First-principles data

When neutral v_{Se} (next to 1 Cr, 2 Ti and 1 V) in VTiCrSe₄ [P1] (35-atom simulation cell) is calculated with r2SCAN, the density of states within about 0.4 eV of the Fermi level is 0.429 states/eV per atom, the spin polarisation near the Fermi level is 73.82 %, the net spin moment of the cell is 36.99 μB and the largest spin moment on one atom is 3.551 μB.